First-principles data

## Ge, divacancy, at the measured lattice, charge -1, spin 1/2, about Cs symmetry, nucleus: Ge with 3 Ge at 2.47 to 2.54 Å, 4.49 Å from the atom with the most spin, mean of 2 alike
hybrid DFT (HSE06) results
remark: this charge is never the stable one; may be spin-contaminated; the isotropic part lacks core polarization
⁷³Ge A-tensor principal component with the smallest absolute value: -21.7 MHz
⁷³Ge A-tensor principal component (second largest in magnitude): -22.6 MHz
principal component of A(⁷³Ge) with the largest absolute value: -25.2 MHz